Computed values

[AM05] Ru2CoAgAl6 (space group Amm2): calculated bandgap = 0.00 eV